formula & symmetry & system & method & result \\
\hline
BaSrHfZrO6 & F-43m, cubic & - & G0W0@r2SCAN & n-type Fermi surface complexity factor Nv*K* from G0W0 2; electron effective mass m* from single-shot GW along the axis of smallest mass 0.54 m0; me* (G0W0, heaviest direction) 0.54 m0; assured Fermi surface complexity factor for electrons from G0W0 2; assured electron density-of-states effective mass (G0W0) 0.88 m0 \\
Nd4B4O11F2 & C2/c & - & r2SCAN+rVV10 & E_form -3.45 eV/atom \\
Ni3C & R-3c & (11-23) surface, no spin & r2SCAN meta-GGA & vacuum work function 5.09 eV \\
BaHfN2 & P4/nmm & - & DD-RSH-CAM with spin-orbit coupling & calculated DD-RSH-CAM minimum direct gap minus fundamental gap 0.00 eV \\
Co5Ni3 & Cmmm & (010) surface & r2SCAN meta-GGA & surface energy γ 2.56 J/m² \\
AgZnInTe3 & Cm, monoclinic & temperature: 300, mass of: Te, mass: 79.0 & Boltzmann equation in r2SCAN, with Te's mass set to 79 & average lattice thermal conductivity at 300 K (BTE, r2SCAN) with the atomic mass of one element changed 2.62 W/mK; largest principal value of the r2SCAN BTE lattice thermal conductivity tensor at 300 K with the mass of one element artificially altered 2.97 W/mK; lattice thermal conductivity along the least conductive direction at 300 K (BTE, r2SCAN, one element's atomic mass modified) 2.33 W/mK; lattice thermal conductivity anisotropy κ_max/κ_min at 300 K with one element's mass changed (BTE, r2SCAN) 1.28; orientationally averaged lattice thermal conductivity κl at 300 K with monoisotopic elements and mass substitution on one species (Peierls–Boltzmann equation, r2SCAN) 2.63 W/mK; average frequency-normalised phonon broadening at 300 K from Boltzmann transport in r2SCAN with a modified mass for one element 3.45 % \\
In3AsSe3 & Cm, monoclinic & - & phonons at Γ and the response to a field (r2SCAN+rVV10) & static permittivity entered in the AMSET transport calculation 13.3; effective polar optical phonon energy 14 meV \\
Cs2Cu2Sb2Se5 & P-1, triclinic & - & r2SCAN+rVV10 & bulk modulus 23 GPa \\